Computed values

crystal & functional & remark & result \\
\hline
amorphous Hf88Lu12 oxynitride with 50% N & DFT-r2SCAN & a learned potential made the glass & ε$_{s}$ 24.7 \\
amorphous N$_{50}$O$_{7}$Si$_{43}$ (density 2.838 g/cm³) & r2SCAN+rVV10 & a learned potential made the glass & modulus of elasticity in tension 233 GPa; average bond length 1.761 Å; energy of formation -1.24 eV per atom; P -6.2 GPa \\
amorphous Ge44As20Sb6Se30 & DFT-r2SCAN & a learned potential made the glass & ε$_{s}$ 20.0 \\
amorphous Si$_{0.62}$B$_{0.33}$P$_{0.05}$O$_{1.86}$ & DFT-r2SCAN & a learned potential made the glass & ε$_{s}$ 3.64 \\
amorphous Ge$_{30}$S$_{33}$Te$_{37}$ & r2SCAN with HSE06's shift & a learned potential made the glass; this method failed a lab check: Tauc gap, between like materials & computed optical band gap E$_{g}$ from the Tauc plot 0.843 eV \\
amorphous P$_{11}$S$_{27}$Se$_{62}$ & r2SCAN with HSE06's shift & a learned potential made the glass & index of refraction at 1550 nm 2.454 \\
amorphous La$_{0.5}$Hf$_{0.45}$Pb$_{0.05}$O$_{1.7}$ & DFT-r2SCAN & a learned potential made the glass & ε$_{s}$ 24.7 \\
amorphous As$_{5}$S$_{36}$Te$_{59}$ & r2SCAN+rVV10 & a learned potential made the glass & volumetric mass density 4.738 g/cm^3; modulus of elasticity in tension 17.9 GPa; mean coordination number ⟨r⟩ 2.22; average bond length 2.583 Å; energy of formation 0.118 eV per atom \\
amorphous SiAlO$_{x}$N$_{y}$ (Si:Al = 71:29, O:N = 50:50) & DFT-r2SCAN & a learned potential made the glass & ε$_{s}$ 7.14 \\
amorphous As$_{14}$Ge$_{21.5}$S$_{64.5}$ & DFT-HSE06 & a learned potential made the glass & computed band gap (tail states excluded) 3.00 eV \\
amorphous SiO$_{x}$N$_{y}$ (O:N = 86:14) & r2SCAN+rVV10 & a learned potential made the glass & volumetric mass density 2.366 g/cm^3; modulus of elasticity in tension 93.5 GPa; average cation coordination number 3.99; average bond length 1.643 Å; energy of formation -2.64 eV per atom \\
amorphous Pb$_{0.5}$Bi$_{0.3}$Ba$_{0.2}$O$_{1.15}$ & r2SCAN with HSE06's shift & a learned potential made the glass & computed optical band gap E$_{g}$ from the Tauc plot 2.71 eV; index of refraction at 633 nm 2.316 \\
amorphous Hf90Al5Si5 oxynitride with 50% N & r2SCAN with HSE06's shift & a learned potential made the glass & computed optical band gap E$_{g}$ from the Tauc plot 3.37 eV; index of refraction at 633 nm 2.430 \\
amorphous SiO$_{2}$ & DFT-r2SCAN & a learned potential made the glass & ε$_{s}$ 3.71 \\
amorphous La27Ti25Zr25Hf23 oxide & r2SCAN with HSE06's shift & a learned potential made the glass & computed optical band gap E$_{g}$ from the Tauc plot 4.45 eV; index of refraction at 633 nm 2.148 \\
amorphous Te$_{0.5}$Ge$_{0.4}$Se$_{0.1}$ & r2SCAN+rVV10 & a learned potential made the glass & volumetric mass density 5.289 g/cm^3; modulus of elasticity in tension 25.1 GPa; mean coordination number ⟨r⟩ 2.81; average bond length 2.633 Å; energy of formation 0.0192 eV per atom \\
amorphous Ge$_{11.5}$Sb$_{24}$Se$_{64.5}$ & r2SCAN+D3 & a learned potential made the glass & ΔE$_{f}$ -0.178 eV per atom \\
amorphous Ge$_{29}$Se$_{56}$Si$_{15}$ & DFT-HSE06 & a learned potential made the glass & computed band gap (tail states excluded) 2.29 eV \\
amorphous Zn$_{0.65}$W$_{0.2}$Ge$_{0.15}$O$_{1.55}$ & r2SCAN with HSE06's shift & a learned potential made the glass & computed optical band gap E$_{g}$ from the Tauc plot 3.81 eV; index of refraction at 633 nm 1.923 \\
amorphous P$_{15}$S$_{35}$Sb$_{5}$Te$_{45}$ & r2SCAN with HSE06's shift & a learned potential made the glass; this method failed a lab check: Tauc gap, between like materials & computed optical band gap E$_{g}$ from the Tauc plot 0.832 eV \\
amorphous B$_{12}$Co$_{20}$Fe$_{60}$Ta$_{8}$ & DFT-r2SCAN & a learned potential made the glass & volumetric mass density 8.856 g/cm^3; mean coordination number ⟨r⟩ 12.3; average bond length 2.540 Å; energy of formation 0.0624 eV per atom \\
amorphous Al$_{0.4}$Ta$_{0.4}$Ti$_{0.2}$O$_{2}$ & DFT-r2SCAN & a learned potential made the glass & ε$_{s}$ 15.2 \\
amorphous B$_{18}$C$_{65}$N$_{17}$ (density 2.440 g/cm³) & r2SCAN+rVV10 & a learned potential made the glass & modulus of elasticity in tension 287 GPa; mean coordination number ⟨r⟩ 3.12; average bond length 1.457 Å; energy of formation 0.139 eV per atom; P 4.3 GPa \\
amorphous La$_{0.95}$Hf$_{0.05}$O$_{1.525}$ & r2SCAN+rVV10 & a learned potential made the glass & volumetric mass density 6.369 g/cm^3; modulus of elasticity in tension 74.4 GPa; average cation coordination number 6.33; average bond length 2.436 Å; energy of formation -3.65 eV per atom \\
amorphous Sb$_{37}$Se$_{63}$ & DFT-r2SCAN & a learned potential made the glass & ε$_{s}$ 24.7 \\
amorphous TaSiYO$_{x}$N$_{y}$ (Ta:Si:Y = 38:37:25, O:N = 71:29) & DFT-r2SCAN & a learned potential made the glass & ΔE$_{f}$ -2.541 eV per atom \\
amorphous As$_{30}$Ge$_{18}$Te$_{52}$ & r2SCAN with HSE06's shift & a learned potential made the glass & index of refraction at 1550 nm 4.086 \\
amorphous Te$_{0.7}$Si$_{0.3}$ & r2SCAN with HSE06's shift & a learned potential made the glass & index of refraction at 1550 nm 2.972 \\
amorphous B$_{10}$Co$_{82}$Fe$_{8}$ & DFT-r2SCAN & a learned potential made the glass & volumetric mass density 8.521 g/cm^3; mean coordination number ⟨r⟩ 12.4; average bond length 2.461 Å; energy of formation 0.0742 eV per atom \\
amorphous Ge$_{18}$S$_{67.2}$Te$_{14.8}$ & r2SCAN+D3 & a learned potential made the glass & ΔE$_{f}$ -0.106 eV per atom \\
amorphous Ge$_{16}$Se$_{50}$Te$_{34}$ & r2SCAN with HSE06's shift & a learned potential made the glass; this method failed a lab check: Tauc gap, between like materials & computed optical band gap E$_{g}$ from the Tauc plot 1.01 eV \\
amorphous Si80Ca15Al5 oxynitride with 72% N & r2SCAN+rVV10 & a learned potential made the glass & volumetric mass density 2.953 g/cm^3; modulus of elasticity in tension 173 GPa; average cation coordination number 4.40; average bond length 1.908 Å; energy of formation -1.67 eV per atom \\